Ru5Rh (Pmm2), +4.5% uniaxial strain along [100]
functional: LDA
electronic density of states near the Fermi level (within about 0.4 eV): 0.954 states/eV per atom

WV5N6 (C2/m)
functional: r²SCAN
electronic density of states near the Fermi level (within about 0.4 eV): 0.430 states/eV per atom

Be2Cr (P63/mmc), -0.8% biaxial strain in the (10-10) plane
functional: RPBE
remark: doubtful
electronic density of states near the Fermi level (within about 0.4 eV): 0.375 states/eV per atom

RuPtCo4Si6 (I-42m)
functional: PBEsol
electronic density of states near the Fermi level (within about 0.4 eV): 0.658 states/eV per atom

TaMoCN (P3m1)
functional: LDA
electronic density of states near the Fermi level (within about 0.4 eV): 0.301 states/eV per atom

CoNi7Si4 (P-3m1), at 5 GPa
functional: PBE
electronic density of states near the Fermi level (within about 0.4 eV): 0.560 states/eV per atom

Cr2AgTe4 (Fd-3m), +1% biaxial strain in the (001) plane, other dimensions held
functional: PBEsol
electronic density of states near the Fermi level (within about 0.4 eV): 0.333 states/eV per atom
spin polarization ratio near the Fermi energy: 37.32 %
largest single-site spin moment (m_max): 2.921 μB
strain energy: 2.029 meV/atom
average in-plane stress (σ_xx + σ_yy)/2 (tensile > 0): 1.275 GPa

PtTi (P4/mmm), on the lattice of PtFe
functional: PW91
electronic density of states near the Fermi level (within about 0.4 eV): 1.076 states/eV per atom

MgTi2O4 (Fd-3m)
functional: r²SCAN
electronic density of states near the Fermi level (within about 0.4 eV): 0.580 states/eV per atom

SbGa3Al2N6 (P3m1)
functional: PBEsol
electronic density of states near the Fermi level (within about 0.4 eV): 0.203 states/eV per atom

MoReS2Se2 (Pm)
functional: LDA (VWN)
electronic density of states near the Fermi level (within about 0.4 eV): 0.190 states/eV per atom

Al8C3Si3 (Cm), +1% biaxial strain in the (001) plane
functional: PBE
electronic density of states near the Fermi level (within about 0.4 eV): 0.189 states/eV per atom
average in-plane stress (σ_xx + σ_yy)/2 (tensile > 0): 1.865 GPa